neutral loss of NO on electron ionization of gaseous Ir(CO)$_{3}$(NO) (products: Ir(CO)$_{3}$⁺ + NO + 2 e⁻) by B2GP-PLYP-D3(BJ)//ωB97X-D3(BJ) (remark: not checked against measurements) => 0 K thermochemical threshold energy 10.25 eV
gas-phase dissociative electron attachment e⁻ + SiEt3Cl → SiEt2Cl⁻ + C2H5 by r2SCAN-D4//ωB97X-D3(BJ) (remark: not checked against measurements) => 0 K thermochemical threshold energy 2.01 eV
a-SiO$_{2}$ with a surface OH coverage of 4.1 per nm², tricarbonyl(1,3-cyclohexadiene)ruthenium adsorbed on a full inhibitor layer of acetic acid (bound by AcOH + OH* → C2H3O2* + H2O; 3.4 per nm²), 1.45 nm² supercell, gas pressure 10 Pa by transition-state theory on ωB97M-V//r2SCAN+rVV10 (remark: not checked against measurements; one patch of a glass that a learned potential made; the slab has a lower form; with estimated vibrations) => log10(θ) at adsorption-desorption equilibrium for the intact molecule, 250 °C, reactions ignored -7.3
electron-attachment-induced cleavage of vapor-phase YI$_{2}$(OH) into neutral YI(OH) and the atomic iodine anion by CCSD(T)//ωB97X-D3(BJ) (remark: not checked against measurements) => 0 K thermochemical threshold energy 0.94 eV
single Hf atom on S-deficient freestanding monolayer 1H-MoS$_{2}$, one S atom removed from the top surface by rev-vdW-DF2 on r2SCAN+rVV10 geometries (remark: the same calculation in r2SCAN+rVV10 missed its lab check) => depth of the deepest binding site below the free-atom energy (positive if bound) 6.61 eV, E$_{TS}$ − E$_{free}$ atom for penetration through the sheet -1.62 eV, energy at the most stable site relative to an adatom on the pristine sheet -3.99 eV, energy at the through-sheet saddle point with respect to an adatom on the defect-free sheet 1.00 eV
bare Mo(110) surface, reaction Al(iBu)3 → Al(iBu)2* + iBu* (Al(iBu)3 = triisobutylaluminium), 1.54 nm² periodic slab model by r2SCAN+rVV10 => Al–C separation at the saddle point for the bond that breaks 2.38 Å, lower bound on the imaginary frequency of the transition state 58 cm-1
gas-phase ion-pair formation e⁻ + B(vinyl)Cl2 → B(vinyl)Cl⁺ + Cl⁻ + e⁻ by r2SCAN-D4//ωB97X-D3(BJ) (remark: not checked against measurements) => 0 K thermochemical threshold energy 8.29 eV
Pt (platinum) (Fm$\bar{3}$m), Sn substituting for Pt at an intrinsic stacking fault (ISF) on (111) by r²SCAN (remark: not checked against measurements) => segregation energy at the site closest to the fault plane (negative = bound) -0.137 eV
hydroxylated monoclinic HfO2(-111), with 2.3 terminal OH and 2.3 bridging OH per nm², O atom (in C5MoO5; bonded to C; O-C 1.14 Å; one of 2 alike) of the adsorbed product of the step Mo(CO)6 → Mo(CO)5* + CO, coverage 0.76 per nm² by HSE06 ΔSCF on r2SCAN+rVV10 geometries (remark: its lab check passed, but had no case like this; the product may have lower forms) => O 1s binding energy (referenced to the vacuum level of the adsorbate-free surface, calibrated to one measured line) 538.71 eV, O 1s CLS relative to the substrate component 3.51 eV
Si(111), with one H on each top Si atom, etch step (*Si)SiH(OH)2 + HCl(g) → *SiH + SiHCl(OH)2(g) (HCl breaking the last Si-Si back bond), 1.15 nm² cell by HSE06-D3(BJ)//r2SCAN+rVV10 with a CCSD(T) cluster correction (remark: not checked against measurements) => E$_{ads}$ of the reactant (negative if bound) -0.27 eV, energy of reaction for infinitely separated reactants and products -0.79 eV, E(adsorbed products) − E(separated reactants) -1.08 eV, desorption energy E$_{des}$ of the volatile product 0.28 eV
interstitial F in amorphous InGaZnO4 (cooled at 3 K/ps), mean over sites, Fermi level at the conduction band minimum, against ½F2 by HSE06 (remark: a learned potential made the glass; not checked against measurements) => formation energy of the defect in the -1 charge state -2.99 eV
SiH3SiHSiH3 adsorbed on Si-terminated C54-TiSi2(111) precovered with 8.8 Si per nm², 1.36 nm² cell by rev-vdW-DF2 => shortest bond from adsorbate Si to surface Si 2.35 Å, maximum Si–H bond distance in the adsorbate 1.50 Å, Si-Si bond length of the adsorbed species 2.35 Å
substitutional O on the N site in the TiN(001)/m-ZrO$_{2}$(010)/TiN(001) metal–insulator–metal stack, interface 1, electrode-side interfacial plane, coordination 5 Ti, 9.2×10^13 cm^-2 by PBEsol (remark: one site in one model) => QTAIM atomic charge of O -1.34 e
gaseous TaH2Cl3, name: trichlorodihydridotantalum by binary-encounter-Bethe (BEB) theory on Hartree-Fock orbitals with an ωB97M-V threshold (remark: not checked against measurements; Hartree-Fock's electronic state may differ from DFT's) => peak electron-impact TICS 13.6 Å², electron energy at the ionization cross section maximum 72 eV
gaseous As(OMe)2, name: dimethoxoarsenic by PBE0-D3(BJ)//ωB97X-D3(BJ) (remark: not checked against measurements) => ionisation energy (vertical) 7.89 eV, adiabatic ionization energy (AIE) 7.00 eV, EA_v 0.59 eV, adiabatic electron affinity 0.88 eV, vertical detachment energy of the anion 1.04 eV
P42/nmc tetragonal HfO$_{2}$, Mg on 3.12% of cation sites, compensating O vacancies on 1.56% of O sites, Hf$_{31}$MgO$_{63}$ SQS supercell, one configuration, matched to the polar phase's (111) plane at +3% biaxial strain, own lowest-energy orientation by HSE06 on r2SCAN+rVV10 geometries (remark: not checked against measurements; the tetragonal cell is distorted, and is tetragonal only on average) => calculated band gap (counting any defect levels) 5.8 eV
amorphous indium gallium zinc oxide with an atomic ratio of In:Ga:Zn = 2:1:1, In atom (bonded to 6 O; 3.64 Å from the defect) at interstitial H (charge -1; as a hydroxyl; nearest metals Ga at 2.4 Å, Ga at 2.7 Å, In at 2.7 Å, Ga at 2.8 Å and Ga at 3.1 Å) by LAK on r2SCAN geometries (remark: such values missed their lab check, which had only other elements; a learned potential made the glass; the structure isn't a minimum in HSE06; it may ionize in a larger cell; metals trap two of the electrons, and in HSE06 such forms are almost never as stable as charge +1; the sign means little, as η is near 1) => QCC C_Q for In-115 -193 MHz
BuSH adsorbed on bare W(110), undissociated, 0.88 molecules/nm² by r2SCAN+rVV10 (remark: this method missed its lab check; at best metastable, as a reacted form is lower in r2SCAN+rVV10) => adsorption energy (negative if bound) -2.16 eV
gas-phase dissociative electron attachment e⁻ + WO2(OMe) → WO2 + OCH3⁻ by B2GP-PLYP-D3(BJ)//ωB97X-D3(BJ) (remark: not checked against measurements) => 0 K thermochemical threshold energy 3.48 eV
substitutional La on the Hf site in the TiN(111)/m-HfO$_{2}$(001)/TiN(111) metal–insulator–metal stack, z = 2.7 Å from the electrode's outer plane, interface 1, 6 O coordination, 6.3×10¹³ cm⁻² by PBEsol (remark: one site in one model) => Bader electrons gained by the electrode from the defect 0.34, QTAIM atomic charge of La 1.81 e
α-Al2O3 (R-3c), Y on Al's site next to interstitial H, charge -1, C3 symmetry, local vibrational mode: the highest of 2, an asymmetric Al-H-Y stretch by HSE06 at r2SCAN's lattice (remark: rough, as the stretch pulls hard on its neighbours) => harmonic wavenumber 2455 cm-1
BN (boron nitride) (F$\bar{4}$3m), V$_{N}$-Si$_{B}$ pair, net charge -2 e by r²SCAN => average partial charge from Bader analysis of 3 boron atoms 1.9 Å away from the defect center 0.90 e, average partial charge from Bader analysis of 3 nitrogen atoms 2.0 Å away from the defect center -2.23 e, average partial charge from Bader analysis of 6 boron atoms 2.7 Å away from the defect center 2.20 e, average partial charge from Bader analysis of 5 nitrogen atoms 2.7 Å away from the defect center -2.22 e
non-crystalline In-Zn oxide of metal composition In:Zn = 5:1, metal with a share of the trapped electrons at interstitial H (charge -1; with two electrons trapped on metals) by LAK ΔSCF on r2SCAN geometries (remark: not checked against measurements; a learned potential made the glass; without the cell's charged background, about 0.2 eV higher per unit of positive charge; most sites may ionize in a larger cell; most sites include a lasting rearrangement of the glass; most sites are probably less stable than at charge +1) => average In 3d binding energy shift for 13 sites occupied by In, with respect to the In average in the defect-free film -0.41 eV, lowest shift in In 3d core-electron binding energy (ΔCEBE) among 13 indium sites, measured from the indium mean in the defect-free film -0.77 eV, highest indium 3d binding-energy shift among the 13 sites occupied by indium, with that element's mean in the defect-free film taken as zero -0.11 eV, mean In 3d core-level binding-energy shift over the 4 sites bonded to 3 O (relative to the In mean in the defect-free film) -0.32 eV, mean In 3d core-level binding-energy shift over the 3 sites bonded to 4 O (relative to the In mean in the defect-free film) -0.55 eV, mean In 3d core-level binding-energy shift over the 6 sites bonded to 5 O (relative to the In mean in the defect-free film) -0.39 eV
4H-SiC (P63mc), interstitial F next to interstitial F, 4H polytype, charge -1, spin 1/2, about Cs symmetry, nucleus: F with 1 Si at 1.70 Å, part of the defect, 2.21 Å from the atom with the most spin, mean of 2 alike by PBEsol on HSE06 geometries (remark: this charge is never the stable one; in a test radical the isotropic part was over 25% off the all-electron value) => ¹⁹F isotropic hyperfine interaction A$_{iso}$ 297 MHz, anisotropic hf coupling A$_{aniso}$ of ¹⁹F (A∥ = A$_{iso}$ + 2A_aniso) 74.9 MHz
AlAs (aluminum arsenide) (F$\bar{4}$3m), 30-degree Shockley partial, Burgers vector 1/6⟨112⟩, line along ⟨110⟩, glide plane (111), core structure: glide set, with its core atoms paired along the line, dipole array with cores 19 Å apart by r²SCAN (remark: not checked against measurements) => min. bond angle (As core) 91 °, upper limit of the bond-angle range at the As core 125 °, lower bound of the signed atomic volume change (Voronoi, vs. bulk) at the arsenic core -5.0 %, upper limit of the per-atom Voronoi volume change with respect to the perfect crystal, As core 7.8 %
aqueous conversion of [Ti(C3H2O4)(OH)3(H2O)]⁻ (distorted octahedral, singlet, ligand bound by 2 carboxyl O) to [Ti(C3H2O4)(OH)3]⁻ (trigonal bipyramidal, singlet, ligand bound by 2 carboxyl O), balanced by liquid water; ligand, in any protonation state: malonate by ωB97M-V/SMD//B3LYP-D4 with no outer waters (remark: not checked against measurements) => standard free energy change ΔG° at 25 °C 2.9 kJ/mol
gas-phase reaction SiCl3(acac) → SiCl2(acac) + Cl, acac: acetylacetonato by a collision-limit estimate on r2SCAN-D4//PBE0-D3(BJ) (remark: not checked against measurements) => log10 of the upper limit to the high-pressure-limit rate constant (s⁻¹) at 200 °C -13.6, log10 of the upper limit to the high-pressure-limit rate constant (s⁻¹) at 300 °C -8.3, log10 of the upper limit to the high-pressure-limit rate constant (s⁻¹) at 400 °C -4.5
amorphous In-Ga-Zn oxide (In:Ga:Zn = 5:1:6), O atom (neighbours In at 2.06 Å (which has 6 O), In at 2.07 Å (5 O), Zn at 2.25 Å (5 O), In at 2.27 Å (6 O)), defect-free, quenched sample 1 by LAK ΔSCF on r2SCAN geometries (remark: not checked against measurements; a learned potential made the glass) => O 1s core-level shift (CLS) from the mean O binding energy in the pristine film -0.49 eV
ZrO$_{2}$($\bar{1}$11) (monoclinic, fluorinated surface, 18.0 F/nm²), ligand transfer F* + BCl3 → Cl* + BFCl2, which hands Cl to a top Zr atom (originally bonded to 5 F and 3 O; already with 2 Cl in place of as many F), in-plane supercell area: 1.33 nm2 by r2SCAN+rVV10 (remark: not checked against measurements; a surface atom is also pulled from its site; the starting surface has a lower form; the surface is metastable, as it has a lower form) => reaction energy at infinite separation of both reactants and products 0.16 eV, reaction energy to the adsorbed products, referenced to the separated reactants, excluding desorption -0.29 eV, desorption energy of the product molecule 0.45 eV
HfZrO$_{4}$ (HZO) (Pc), Ge$_{Hf}$ center, polar orthorhombic phase, Hf and Zr in alternate (001) planes, charge -1, spin 1/2, about C1 symmetry, nucleus: O with 1 Ge at 1.93 Å, 1 Hf at 2.07 Å and 1 Zr at 2.19 Å, 1.93 Å from the atom with the most spin by HSE06 (remark: this charge is never the stable one) => ¹⁷O A-tensor eigenvalue of smallest magnitude -42.0 MHz, ¹⁷O A-tensor eigenvalue of intermediate magnitude -42.3 MHz, largest-magnitude principal value of the ¹⁷O hyperfine tensor -77.4 MHz, core-polarization contribution to the ¹⁷O isotropic hyperfine coupling constant 8.97 MHz
amorphous indium gallium zinc oxide with an atomic ratio of In:Ga:Zn = 1:1:2, O atom (bonded to 1 In and 2 Ga; 3.41 Å from the defect) at an O vacancy holding one H (charge -1; as H on metal; the missing O was bonded to 2 Ga and 1 Zn; nearest metals In at 1.8 Å, Zn at 2.1 Å, Ga at 2.7 Å, In at 3.0 Å and Ga at 3.1 Å) by HSE06 on r2SCAN geometries (remark: such values missed their lab check; a learned potential made the glass; it may ionize in a larger cell; metals trap two of the electrons, and in HSE06 such forms are almost never as stable as charge +1) => ¹⁷O C_Q -3.52 MHz
lanthanum- and germanium-doped Pca2_1 Hf$_{0.5}$Zr$_{0.5}$O$_{2}$ with the two dopants on 12.5% and 6.25% of the cation sites respectively and 3.12% of the O sites vacant for charge compensation, relaxed lattice parameters and positions (zero stress), one Hf$_{13}$Zr$_{13}$La$_{4}$Ge$_{2}$O$_{62}$ SQS, no configurational averaging by LDA (remark: the polar phase is strongly distorted) => mean static k value at fixed strain 24.7, ε$_{11}$^S (static, a = long axis) 22.5, static dielectric constant along b at fixed strain 25.8, static dielectric tensor component ε$_{33}$ at fixed strain, with 3 along the polar axis c 25.9